Calculations on tetragonal CuPt2Ti (No. 139) with DFT-PBEsol yield a resistivity ρ at 300 K of 9.2 uOhm cm.

Calculations on tetragonal Ir3Ru3MoTi (No. 99) (on the lattice of TiMoRu3Ni3) with DFT-PBEsol yield a resistivity ρ at 300 K of 10.8 uOhm cm.

Calculations on CaCu2SiAs (I4mm) with DFT-PBEsol yield a resistivity ρ at 300 K of 12.3 uOhm cm.

Calculations on tetragonal IrCuLaP2 (No. 119) with DFT-PBEsol yield a resistivity ρ at 300 K of 74.7 uOhm cm.

With DFT-PBEsol, we obtain for hexagonal Mg3ZnSr3Si2 (No. 189) a resistivity ρ at 300 K of 63.7 uOhm cm.

With DFT-r2SCAN, we obtain for cubic RuNb2Ta (No. 216) (on the lattice of TaV2Ru) a resistivity ρ at 300 K of 6.7 uOhm cm.

Calculations on rhombohedral AlPtCaBa (No. 160) with DFT-PBEsol yield a resistivity ρ at 300 K of 67.1 uOhm cm.

Calculations on Mg3Ca (P63/mmc) (on the lattice of Mg3Y) with DFT-r2SCAN yield a resistivity ρ at 300 K of 11.7 uOhm cm.